Simulation summary

Crystal & Space group & System & Functional & Remark & Isotropic hyperfine coupling constant of ¹⁷⁷Hf [MHz] & ¹⁷⁷Hf dipolar HFC A_dip (A∥ = A_iso + 2A_dip) [MHz] \\
\hline
monoclinic HfO2 & P21/c & Al on Hf's site next to interstitial Li, charge +1, spin 1/2, about C1 symmetry, nucleus: Hf with 7 O at 2.05 to 2.23 Å, 2.2 Å from the atom with the most spin & r2SCAN on HSE06 geometries & the isotropic part lacks core polarization & -20.2 & 0.86 \\